optB86b-vdW predicts that NbSe2I2 (C2/m, #12) has a heat of formation of -0.58 eV per atom.